| Crystal | Space group | Theory | Result | experiment |
|---|---|---|---|---|
| Li$_{3}$Mn$_{2}$Fe$_{3}$O$_{8}$ | P1, No. 1 | r2SCAN | volumetric mass density 3.87 g cm⁻³; crystal binding energy relative to isolated atoms 4.91 eV/atom | - |
| ZB gallium monoarsenide | - | PBE | E$_{form}$ -0.4 eV/atom | formation enthalpy = -71 kJ/mol, or -0.368 eV/atom (298 K) |
| Sc$_{2}$Ni$_{6}$B | Fm-3m, No. 225 | PBE | E$_{form}$ -0.5 eV/atom | - |
| Y3Pt4Si4 | P-4m2 | r2SCAN | volumetric mass density 9.38 g cm⁻³; energy above the lowest-energy combination of other phases 36 meV atom⁻¹; crystal binding energy relative to isolated atoms 6.09 eV/atom; total DOS at the Fermi energy 0.64 per eV per atom | - |